r²SCAN run on tetragonal Na2PtH4 (I4/mmm) finished: energy of formation = -0.4 eV/atom
PBEsol run on TcIr3PtBe3 (P4mm) finished: energy of formation = -0.6 eV/atom
r²SCAN run on tetragonal Hf3TcNi2Sb3 (I-4m2) finished: energy of formation = -0.6 eV/atom
PBEsol run on rhombohedral CdZn (R-3m) finished: energy of formation = 0.1 eV/atom
r2SCAN+rVV10 run on rhombohedral BiO (R-3m) finished: energy of formation = -0.9 eV/atom; vs experiment: BiO (phase not stated): formation enthalpy = -49.5 kcal/mol, or -1.07 eV/atom (298 K)
r²SCAN run on orthorhombic VO2F (Pna21) finished: energy of formation = -2.6 eV/atom
r²SCAN run on trigonal NaAlMo2O8 (P-3m1) finished: energy of formation = -2.4 eV/atom
r²SCAN run on tetragonal Na2BaP2 (I4/mmm) finished: energy of formation = -0.8 eV/atom
r²SCAN run on monoclinic Li2BAsO4 (P21) finished: energy of formation = -2.1 eV/atom
r²SCAN run on cubic Li2ScCd (Fm-3m) finished: energy of formation = -0.1 eV/atom
r²SCAN run on tetragonal Pb2Si5O12 (I-4) finished: energy of formation = -2.6 eV/atom
r²SCAN run on orthorhombic Y4Pb3Si (Amm2) finished: energy of formation = -0.7 eV/atom
r²SCAN run on SrMg2As2 (P-3m1) finished: energy of formation = -1.2 eV/atom
r²SCAN run on hexagonal Ba2PdSiC6 (P-6m2) finished: energy of formation = -0.3 eV/atom
r²SCAN run on NaLaO2 (R-3m) finished: energy of formation = -2.8 eV/atom
r²SCAN run on tetragonal SrRh2Zn2 (I4/mmm) finished: energy of formation = -0.4 eV/atom